Task: estimate the DFT-LDA result for a (10-10) film of Hf6Sb2As (about 13 Å thick (on the ordered crystal's own axes), with Nb for the outermost Hf).
Answer: density of states within about 0.2 eV of the Fermi energy 0.754 states/eV per atom

Q: What does DFT (PBEsol) give for tetragonal Co₂Pt (space group No. 139)?
A: The density of states within about 0.2 eV of the Fermi energy is 0.890 states/eV per atom, the average electron speed at the Fermi level is 3.873 10⁵ m/s, the spin polarization near the Fermi level is -54.93 % and the largest on-site spin moment is 1.769 μ_B.

Q: What does HSE06 hybrid DFT give for the L12 Pt₃Ti(311) surface (3.5-Å-thick slab)?
A: The density of states within about 0.2 eV of the Fermi energy is 0.561 states/eV per atom.

Task: estimate the vdW-DF2 result for the (001) surface of Zr2RhAu6 (space group C2/m) (18.7 Å film).
Answer: density of states within about 0.2 eV of the Fermi energy 0.485 states/eV per atom

Task: estimate the N12 result for the orthorhombic CaPt₂Y(010) surface (space group No. 38) (9.6-Å-thick slab).
Answer: density of states within about 0.2 eV of the Fermi energy 0.580 states/eV per atom

Task: estimate the DFT (PBEsol) result for orthorhombic N₃Sc₂Zr (space group No. 71).
Answer: density of states within about 0.2 eV of the Fermi energy 0.185 states/eV per atom, shear modulus (VRH average) 176.6 GPa, E_Hill 423.1 GPa, Hill-averaged Poisson ratio 0.198, polycrystalline longitudinal sound velocity 9.274 km/s and polycrystalline transverse sound velocity 5.693 km/s

Task: estimate the HSE06 hybrid DFT result for the rhombohedral Ta₅W₂(0001) surface (space group No. 166) (19.5-Å-thick slab).
Answer: density of states within about 0.2 eV of the Fermi energy 0.837 states/eV per atom

Q: What does r2SCAN meta-GGA give for a film with its surfaces parallel to the (001) planes of Ta₂W₃ (parent-cubic {100} orientation, with a thickness of about 8 Å)?
A: The density of states within about 0.2 eV of the Fermi energy is 1.404 states/eV per atom.

Task: estimate the HSE06 hybrid DFT result for the monoclinic Fe₄NiPd₃(010) surface (space group No. 12) (5.4-Å-thick slab).
Answer: density of states within about 0.2 eV of the Fermi energy 0.311 states/eV per atom, spin polarization near the Fermi level -23.26 % and largest on-site spin moment 3.451 μ_B

Task: estimate the r2SCAN meta-GGA result for the tetragonal BaGa₂IrPt(100) surface (space group No. 129) (4.4-Å-thick slab).
Answer: density of states within about 0.2 eV of the Fermi energy 0.619 states/eV per atom

Q: What does SG4 give for the orthorhombic PdTi₅(100) surface (space group No. 65) (8.7-Å-thick slab)?
A: The density of states within about 0.2 eV of the Fermi energy is 1.581 states/eV per atom.

Q: What does DFT (PBEsol) give for the tetragonal Au₂Ga₂Y(100) surface (space group No. 129) (10.6-Å-thick slab)?
A: The density of states within about 0.2 eV of the Fermi energy is 0.548 states/eV per atom.

Q: What does DFT (PBEsol) give for a film with its surfaces parallel to the (100) planes of Hf₂IrSi₂ (thickness ≈ 8 Å, indices referred to the ordered cell, Ni substituted for the outermost Ir)?
A: The density of states within about 0.2 eV of the Fermi energy is 0.822 states/eV per atom.

Q: What does r2SCAN meta-GGA give for the tetragonal CaMnRuSi₂(100) surface (space group No. 119) (6.0-Å-thick slab)?
A: The density of states within about 0.2 eV of the Fermi energy is 0.530 states/eV per atom and the largest on-site spin moment is 3.724 μ_B.

Q: What does HISS give for the tetragonal AlCoIrPt(110) surface (space group No. 99) (5.9-Å-thick slab)?
A: The density of states within about 0.2 eV of the Fermi energy is 0.291 states/eV per atom, the spin polarization near the Fermi level is -8.54 % and the largest on-site spin moment is 2.586 μ_B.

Task: estimate the DFT (PBEsol) result for the tetragonal Cu₈Sn(001) surface (space group No. 139) (7.4-Å-thick slab) (remark: doubtful: the k-mesh, or the interpolation on it, may be too coarse).
Answer: density of states within about 0.2 eV of the Fermi energy 0.237 states/eV per atom

Task: estimate the DFT (PBEsol) result for a film with its surfaces parallel to the (11-20) planes of NiO₂Pt (thickness ≈ 7 Å, indices referred to the ordered cell, Co substituted for the outermost Ni).
Answer: density of states within about 0.2 eV of the Fermi energy 0.645 states/eV per atom, spin polarization near the Fermi level -17.68 % and largest on-site spin moment 1.341 μ_B

Q: What does DFT (PBEsol) give for the tetragonal Cu₂Si₂Y(100) surface (space group No. 139) (5.9-Å-thick slab)?
A: The density of states within about 0.2 eV of the Fermi energy is 0.570 states/eV per atom.

Task: estimate the r2SCAN meta-GGA result for the rhombohedral Co₃Fe(11-20) surface (space group No. 166) (3.7-Å-thick slab).
Answer: density of states within about 0.2 eV of the Fermi energy 0.795 states/eV per atom, spin polarization near the Fermi level -63.76 % and largest on-site spin moment 3.212 μ_B

Q: What does DFT-LDA give for the tetragonal Ru₂SiW(110) surface (space group No. 123) (8.1-Å-thick slab)?
A: The density of states within about 0.2 eV of the Fermi energy is 0.774 states/eV per atom.

Task: estimate the PBEsol+SOC result for the hexagonal Laves phase Be₂Re(10-10) surface (7.5-Å-thick slab).
Answer: density of states within about 0.2 eV of the Fermi energy 0.511 states/eV per atom

Task: estimate the HSE03 result for MgNb2Ir3 (space group P4/mmm).
Answer: density of states within about 0.2 eV of the Fermi energy 0.663 states/eV per atom

Task: estimate the r2SCAN meta-GGA result for the hexagonal BaInPt₂(10-10) surface (space group No. 194) (8.0-Å-thick slab) (remark: doubtful).
Answer: density of states within about 0.2 eV of the Fermi energy 0.595 states/eV per atom

Q: What does r2SCAN+rVV10 give for the (001) surface of La2NiAgZn (space group P21/m) (6.9 Å film)?
A: The density of states within about 0.2 eV of the Fermi energy is 0.846 states/eV per atom.